Simulation summary

compound  space group  functional  result
intermetallic IrIn2Ga  I41/amd, #141  DFT (r2SCAN)  pressure coefficient of the band gap dE_g/dP -12.6 meV/GPa; computed ∂Eg/∂(ln V) 0.90 eV; computed derivative of the smallest direct gap with respect to ln V 1.61 eV; modulus of hydrostatic compression 71.2 GPa
CuVO7Se2  P21/c, #14  r2SCAN+rVV10  pressure coefficient of the band gap dE_g/dP 6.6 meV/GPa; computed ∂Eg/∂(ln V) -0.23 eV; computed derivative of the smallest direct gap with respect to ln V -0.25 eV; log-log slope of magnetic moment versus volume 0.15; modulus of hydrostatic compression 35.2 GPa